Simulation summary

When Sr$_{2}$Cu$_{4}$Ga$_{3}$Sn (space group #115) is calculated with r2SCAN, the unscreened Drude plasma energy is 4.95 eV, the smallest principal Drude plasma energy ħω_p is 2.30 eV, the lowest-energy plasmon is 12.66 eV, the localised surface plasmon Q factor (−ε$_{1}$/ε$_{2}$) for 633 nm light is 1.0, the fraction of incident sunlight absorbed by an opaque specimen is 31 % and the visible transmittance T$_{vis}$ at a film thickness of 10 nm is 33 %.